DFT results

crystal & case & method & result \\
\hline
[Sb(C$_{10}$H$_{13}$N$_{2}$O$_{8}$)] dissolved in water & roughly square pyramidal, singlet, ligand bound by 2 amine N and 3 carboxyl O, protonated at carboxyl O; ligand, in any protonation state: ethylenediaminetetraacetate & B3LYP-D4/C-PCM with no outer waters & length of the O–H bond to the most positive H atom 0.977 Å; vibrational zero-point energy 657.6 kJ/mol; Sb coordination number 5 \\
[Ge(C$_{2}$O$_{4}$)(H$_{2}$O)] dissolved in water & distorted trigonal pyramidal, singlet, ligand bound by 2 carboxyl O; ligand, in any protonation state: oxalate & B3LYP-D4/C-PCM with no outer waters & length of the O–H bond to the most positive H atom 0.975 Å; vibrational zero-point energy 134.0 kJ/mol; Ge coordination number 3 \\
[Zr(C$_{2}$H$_{5}$O$_{2}$)(OH)(H$_{2}$O)$_{5}$]²⁺(aq) & distorted capped octahedral, singlet, ligand bound by 1 alcohol O, protonated at alcohol O; ligand, in any protonation state: ethylene glycol & B3LYP-D4/C-PCM with no outer waters & length of the O–H bond to the most positive H atom 0.972 Å; vibrational zero-point energy 561.0 kJ/mol; Zr coordination number 7 \\
aqueous species Hf(C$_{3}$H$_{2}$O$_{4}$)$_{2}$(OH)$_{2}$²⁻ & octahedral, singlet, ligand bound by 4 carboxyl O; ligand, in any protonation state: malonate & B3LYP-D4/C-PCM with no outer waters & length of the O–H bond to the most positive H atom 0.966 Å; vibrational zero-point energy 345.8 kJ/mol; Hf coordination number 6 \\
[Ir(C$_{5}$H$_{7}$O$_{2}$)(H$_{2}$O)$_{4}$]²⁺(aq) & octahedral, singlet, ligand bound by 2 carbonyl O; ligand, in any protonation state: acetylacetonate & B3LYP-D4/C-PCM with no outer waters & length of the O–H bond to the most positive H atom 0.975 Å; vibrational zero-point energy 570.2 kJ/mol; Ir coordination number 6 \\
[MoO(HPO$_{4}$)(H$_{2}$O)$_{4}$] dissolved in water & distorted octahedral, singlet, ligand bound by 1 phosphoryl O, protonated at phosphoryl O; ligand, in any protonation state: phosphate & B3LYP-D4/C-PCM with no outer waters & length of the O–H bond to the most positive H atom 0.972 Å; vibrational zero-point energy 343.6 kJ/mol; Mo coordination number 6 \\
[Mg(C$_{4}$H$_{5}$O$_{6}$)(H$_{2}$O)$_{5}$]+ (solvent: water) & octahedral, singlet, ligand bound by 1 carboxyl O, protonated at alcohol O ×2 and carboxyl O; ligand, in any protonation state: L-tartrate & B3LYP-D4/C-PCM with no outer waters & length of the O–H bond to the most positive H atom 0.977 Å; vibrational zero-point energy 594.8 kJ/mol; Mg coordination number 6 \\